Simulation summary

- Ti3Rh6MnFe2 (No. 12): PET-OMat-S (machine-learned potential) (remark: not the ground state) formation enthalpy -0.51 eV per atom
- Sb3S3O2 (No. 139), -4.5% biaxial (001) strain at constant perpendicular cell length: rev-vdW-DF2 E_strained − E_unstrained 64.01 meV atom⁻¹, average in-plane stress (tensile positive) -13.00 GPa